Computed values

We ran HSE06 ΔSCF on r2SCAN geometries on an O atom (of a hydroxyl; neighbours Zn at 2.15 Å (which has 5 O), In at 2.21 Å (6 O), In at 2.31 Å (5 O); H at 0.967 Å; 0.97 Å from the defect) at interstitial H (charge -1; as a hydroxyl; nearest metals Zn at 2.6 Å, In at 2.7 Å, In at 2.7 Å, Ga at 3.0 Å and Ga at 3.3 Å) in amorphous InGaZnO4 of low density (5.24 g/cm³) (remark: a learned potential made the glass; metals trap two of the electrons, and in HSE06 such forms are almost never as stable as charge +1; includes a lasting rearrangement of the glass; without the cell's charged background, about 0.2 eV higher per unit of positive charge) and found that its O 1s BE shift vs. mean O BE of the defect-free film is 1.44 eV.
When an O atom (in C5H13OSi; bonded to C and Si; accepting 2 H bonds from O) of the adsorbed product of the step O-SiMe2(NMe2)* + iPrOH → O-SiMe2(OiPr)* + HNMe2 (earlier: SiMe2(NMe2)2 binds at O-H and loses NMe2 as HNMe2) on hydroxylated α-cristobalite SiO2(101) (single silanols, 4.9 OH/nm²) (coverage 0.61 per nm²) is calculated with HSE06 ΔSCF on r2SCAN+rVV10 geometries (remark: not checked against measurements; the product may have lower forms), the core-level O 1s binding-energy shift (relative to O bonded to H and C in gaseous iPrOH) is -0.42 eV.
We ran HSE06 ΔSCF on r2SCAN geometries on an O atom (neighbours Ga at 1.78 Å (which has 4 O), Ga at 1.81 Å (4 O); 3.04 Å from the defect) at an O vacancy holding one H (charge -1; as H on metal; the missing O was bonded to 3 Ga; nearest metals Ga at 1.1 Å, Ga at 1.6 Å, Ga at 2.5 Å, Ga at 3.1 Å and Ga at 3.4 Å) in amorphous Ga2O3 (remark: not checked against measurements; a learned potential made the glass; metals trap two of the electrons, and in HSE06 such forms are almost never as stable as charge +1; without the cell's charged background, about 0.2 eV higher per unit of positive charge) and found that its O 1s BE shift vs. mean O BE of the defect-free film is -0.91 eV.
We ran HSE06 ΔSCF on r2SCAN geometries on an aluminum–tin defect pair (AlHf–SnHf) in monoclinic hafnium(IV) oxide (space group P2_1/c, #14) (charge -1, atom: O with 1 Al at 1.92 Å, 1 Sn at 2.07 Å and 1 Hf at 2.14 Å, 1.9 Å from the defect) (remark: such values missed their lab check) and found that its ΔE_B(O 1s) relative to the same site in the perfect lattice is -0.33 eV and its O 1s binding energy minus its site-averaged value in the defect-free lattice is -0.59 eV.
When an O atom (bonded to 2 Si at 1.61 to 1.62 Å with an angle of 136°; 5.4 Å into the amorphous SiO2 from the interface) in a stack of SiO2 on Si0.5Ge0.5(001) strained to Si is calculated with PBEsol ΔSCF on HSE06 geometries (remark: atoms' shifts narrowly missed their lab check; one small model of the interface; the alloy is an ordered stand-in), the ΔE_B(O 1s) referenced to the average line position inside the a-SiO2 layer is -0.04 eV, the ΔE_B(O 1s, initial state) relative to the amorphous SiO2 interior mean is -0.04 eV and the final-state contribution to the O 1s core-level shift relative to the mean line inside the amorphous SiO2 is 0.00 eV.
We ran HSE06 ΔSCF on an O atom (bonded to 1 Sn at 2.11 Å and 2 In at 2.15 to 2.22 Å; bonded to the added Sn; 6.7 Å into the amorphous In3GaZn2O8 from the interface) at Sn on In's site with added H (charge +2; 7.1 Å into the amorphous In3GaZn2O8 from the interface) in a stack of amorphous In3GaZn2O8 with an amorphous Al2O3 overlayer (remark: atoms' shifts narrowly missed their lab check; one small model of the interface) and found that its XPS binding-energy shift of O 1s from the same atom's defect-free value is 1.07 eV.
We ran PBEsol ΔSCF on r2SCAN geometries on a zinc-on-germanium substitution (ZnGe) in argutite (germanium(IV) oxide) (charge -2, atom: O with 2 Ge at 1.81 Å and 1 Zn at 2.00 Å, 2.0 Å from the defect) (remark: such values missed their lab check) and found that its O 1s core-level binding energy shift from the defect-free crystal is -1.46 eV.
We ran PBEsol ΔSCF on HSE06 geometries on an O atom (bonded to 1 Ga at 1.84 Å and 2 In at 2.12 to 2.17 Å; 5.5 Å from the defect's centre; 3.4 Å into the amorphous InGaZnO4 from the interface) at an O vacancy (charge 0; 6.5 Å into the amorphous InGaZnO4 from the interface) in a stack of amorphous HfO2 on amorphous InGaZnO4 (remark: atoms' shifts narrowly missed their lab check; one small model of the interface) and found that its XPS binding-energy shift of O 1s from the same atom's defect-free value is -0.08 eV, its initial-state O 1s binding energy shift relative to the same atom in the defect-free structure is -0.05 eV and its contribution of final-state screening to the oxygen 1s XPS shift compared with the same atom without the defect is -0.03 eV.
We ran HSE06 ΔSCF on r2SCAN geometries on an O atom (of a hydroxyl; neighbours Ga at 2.01 Å (which has 5 O), Ga at 2.11 Å (6 O), In at 2.25 Å (5 O); H at 0.991 Å; 0.99 Å from the defect) at an O vacancy holding two H (charge +2; as one H on metal and a hydroxyl; the missing O was bonded to 3 Ga; nearest metals Ga at 1.8 Å, Ga at 2.4 Å, Ga at 2.8 Å, Ga at 2.9 Å and Ga at 3.1 Å) in amorphous 1:4:1 indium-gallium-zinc oxide (remark: a learned potential made the glass; without the cell's charged background, about 0.2 eV higher per unit of positive charge) and found that its O 1s BE shift vs. mean O BE of the defect-free film is 1.37 eV.
We ran HSE06 ΔSCF on an O atom (bonded to 1 H at 0.98 Å, 1 Al at 1.84 Å and 1 Ga at 1.88 Å; bonded to the added H; 0.2 Å into the amorphous InGa3Zn2O8 from the interface) at an O vacancy with added 2 H (charge +4; 0.7 Å into the amorphous InGa3Zn2O8 from the interface) in a stack of amorphous InGa3Zn2O8 with an amorphous Al2O3 overlayer (remark: atoms' shifts narrowly missed their lab check; one small model of the interface; includes a wider rearrangement of the stack; the passivant doesn't stay bonded at the defect) and found that its oxygen 1s binding energy minus its average over the interior of the amorphous InGa3Zn2O8 lacking the defect is 2.55 eV.
When an O atom (bonded to Mo) of intact adsorbed MoO2Cl2 on clean (10-10)-oriented AlN surface (coverage 1.08 per nm²) is calculated with HSE06 ΔSCF on r2SCAN+rVV10 geometries (remark: not checked against measurements; partly dissociated, with a bond stretched by over 18%; at best metastable, as a reacted form is lower; less sure, as electrons probably drifted into a level that the hole pulls down), the O 1s core-level shift (CLS) from the line of O bound to Mo in gas-phase MoO2Cl2 is -2.09 eV.
We ran r2SCAN ΔSCF on HSE06 geometries on an O atom (bonded to 2 Si at 1.66 Å with an angle of 118°; 2.6 Å from the defect's centre; 0.9 Å into the amorphous SiO2 from the interface at the Si face (0001) of 4H-SiC) at an O vacancy (charge 0; 0.9 Å into the amorphous SiO2 from the interface at the Si face (0001) of 4H-SiC) in a stack of nitrided SiO2 layer on the basal faces of 4H-SiC (remark: atoms' shifts narrowly missed their lab check; one small model of the interface) and found that its XPS binding-energy shift of O 1s from the same atom's defect-free value is -0.27 eV.
We ran r2SCAN ΔSCF on an O atom (neighbours Ga at 1.88 Å (which has 5 O), In at 2.10 Å (5 O), In at 2.18 Å (6 O)) in amorphous In-Ga-Zn oxide (In:Ga:Zn = 1:3:2) (defect-free, quenched sample 3) (remark: not checked against measurements; a learned potential made the glass) and found that its O 1s BE shift vs. mean O BE of the defect-free film is -0.13 eV.
When an O atom (bonded to 4 Hf at 2.16 to 2.44 Å; 5.3 Å into the amorphous HfO2 from the SiO2/HfO2 interface nearest the channel's lower face) in a stack of lanthanum-doped HfO2/SiO2 on (001) silicon is calculated with r2SCAN ΔSCF on HSE06 geometries (remark: atoms' shifts narrowly missed their lab check; one small model of the interface; includes this model's interface dipole), the O 1s XPS chemical shift referenced to the mean line in the interior of the amorphous SiO2 above the channel is -1.79 eV.
When a carbon-on-aluminum substitution (CAl) in α-aluminum(III) oxide (charge +1, atom: O with 3 Al at 1.76 to 1.87 Å, 2.8 Å from the defect) is calculated with r2SCAN ΔSCF (remark: such values missed their lab check), the O 1s core-level binding energy shift from the defect-free crystal is -0.73 eV, the initial-state contribution to the O 1s core-level shift relative to the perfect crystal is -0.87 eV and the ΔE_B(O 1s) due to final-state effects (vs. the pristine host) is 0.14 eV.
When an O atom (neighbours Zn at 1.99 Å (which has 4 O), Ga at 2.03 Å (5 O), In at 2.13 Å (5 O), In at 2.15 Å (5 O)) in amorphous 2:1:1 indium-gallium-zinc oxide (defect-free, quenched sample 1) is calculated with r2SCAN ΔSCF (remark: not checked against measurements; a learned potential made the glass), the O 1s BE shift vs. mean O BE of the defect-free film is 0.43 eV.